{"formula": "gaseous InCl3(PMe3)", "case": "name: trichloro(trimethylphosphine)indium", "xc": "r2SCAN-D4//ωB97X-D3(BJ)", "remark": "not checked against measurements", "vertical IE [eV]": 9.29, "adiabatic IE to a weakly bound cationic complex of fragments [eV]": 8.66, "adiabatic electron affinity (AEA) [eV]": 1.40, "first VDE of the corresponding monoanion [eV]": 2.68}
{"formula": "gaseous NOI", "case": "name: iodooxonitrogen", "xc": "B2GP-PLYP-D3(BJ)//ωB97X-D3(BJ)", "remark": "not checked against measurements", "vertical IE [eV]": 9.56, "adiabatic ionisation potential (AIP) [eV]": 9.11, "vertical electron affinity [eV]": 1.58, "electron affinity (adiabatic, anion in loosely held pieces) [eV]": 2.48}
{"formula": "gaseous In(OMe)", "case": "name: methoxoindium", "xc": "CCSD(T)//ωB97X-D3(BJ)", "remark": "not checked against measurements", "vertical IE [eV]": 8.90, "adiabatic ionisation potential (AIP) [eV]": 8.39}
{"formula": "gaseous AuMe(PF3)", "case": "name: methyl(trifluorophosphine)gold", "xc": "B2GP-PLYP-D3(BJ)//ωB97X-D3(BJ)", "remark": "not checked against measurements", "vertical IE [eV]": 9.58, "adiabatic ionisation potential (AIP) [eV]": 9.10, "adiabatic electron affinity (AEA) [eV]": 0.44, "first VDE of the corresponding monoanion [eV]": 3.08}
{"formula": "gaseous XeF", "case": "name: xenon monofluoride", "xc": "PBE0-D3(BJ)//ωB97X-D3(BJ)", "remark": "not checked against measurements", "vertical IE [eV]": 11.92, "adiabatic ionisation potential (AIP) [eV]": 10.65, "vertical electron affinity [eV]": 2.77, "electron affinity (adiabatic, anion in loosely held pieces) [eV]": 3.13, "negative-ion vertical detachment energy (ion made up of loosely held fragments) [eV]": 3.35}
{"formula": "gaseous Mn(CO)2", "case": "name: dicarbonylmanganese", "xc": "CCSD(T)//ωB97X-D3(BJ)", "remark": "not checked against measurements; spin-contaminated", "vertical IE [eV]": 6.81, "vertical electron affinity [eV]": 0.41}
{"formula": "gaseous NbCl", "case": "name: niobium monochloride", "xc": "ωB97M-V//ωB97X-D3(BJ)", "remark": "not checked against measurements", "vertical IE [eV]": 7.27, "adiabatic ionisation potential (AIP) [eV]": 7.17, "vertical electron affinity [eV]": 1.00}
{"formula": "gaseous AsN", "case": "name: arsenic mononitride", "xc": "r2SCAN-D4//ωB97X-D3(BJ)", "remark": "this method's mean absolute error is over its lab check's limit", "vertical IE [eV]": 11.17}
{"formula": "gaseous Al(O2CH)3", "case": "name: tris(formato)aluminium", "xc": "CCSD(T)//ωB97X-D3(BJ)", "remark": "not checked against measurements", "vertical IE [eV]": 12.07, "IE_ad (rearranged cation structure) [eV]": 10.49}
{"formula": "gaseous AlMe3(SMe2)", "case": "name: (dimethyl sulfide)trimethylaluminium", "xc": "CCSD(T)//ωB97X-D3(BJ)", "remark": "not checked against measurements", "vertical IE [eV]": 9.11, "adiabatic ionisation potential (AIP) [eV]": 8.01, "electron affinity (adiabatic, anion in loosely held pieces) [eV]": 0.39, "negative-ion vertical detachment energy (ion made up of loosely held fragments) [eV]": 3.76}
{"formula": "gaseous HfCl2(OH)2", "case": "name: dichlorodihydroxohafnium", "xc": "r2SCAN-D4//ωB97X-D3(BJ)", "remark": "not checked against measurements", "vertical IE [eV]": 10.64, "adiabatic ionisation potential (AIP) [eV]": 10.48, "adiabatic electron affinity (AEA) [eV]": 0.26, "first VDE of the corresponding monoanion [eV]": 2.17}
{"formula": "gaseous MgCl(OH)", "case": "name: chloro(hydroxo)magnesium", "xc": "ωB97M-V//ωB97X-D3(BJ)", "remark": "not checked against measurements", "vertical IE [eV]": 11.17, "adiabatic ionisation potential (AIP) [eV]": 10.71, "vertical electron affinity [eV]": 0.13, "adiabatic electron affinity (AEA) [eV]": 0.56, "first VDE of the corresponding monoanion [eV]": 1.22}
{"formula": "gaseous AlMeBr2", "case": "name: dibromo(methyl)aluminium", "xc": "r2SCAN-D4//ωB97X-D3(BJ)", "remark": "this method's mean absolute error is over its lab check's limit", "vertical IE [eV]": 10.11}
{"formula": "gaseous Sc(OMe)2", "case": "name: dimethoxoscandium", "xc": "PBE0-D3(BJ)//ωB97X-D3(BJ)", "remark": "not checked against measurements", "vertical IE [eV]": 5.81, "adiabatic ionisation potential (AIP) [eV]": 5.70, "vertical electron affinity [eV]": 0.51, "adiabatic electron affinity (AEA) [eV]": 0.57, "first VDE of the corresponding monoanion [eV]": 0.58}
{"formula": "gaseous HfCpCl", "case": "name: chloro(cyclopentadienyl)hafnium", "xc": "PBE0-D3(BJ)//ωB97X-D3(BJ)", "remark": "not checked against measurements; a ground state's spin is unsure", "vertical IE [eV]": 6.72, "adiabatic ionisation potential (AIP) [eV]": 6.43, "vertical electron affinity [eV]": 0.59, "adiabatic electron affinity (AEA) [eV]": 0.62}
{"formula": "gaseous SiF(NMe2)2", "case": "name: bis(dimethylamido)fluorosilicon", "xc": "PBE0-D3(BJ)//ωB97X-D3(BJ)", "remark": "not checked against measurements", "vertical IE [eV]": 7.32, "adiabatic ionisation potential (AIP) [eV]": 5.94, "vertical electron affinity [eV]": 0.36, "adiabatic electron affinity (AEA) [eV]": 1.19, "first VDE of the corresponding monoanion [eV]": 1.81}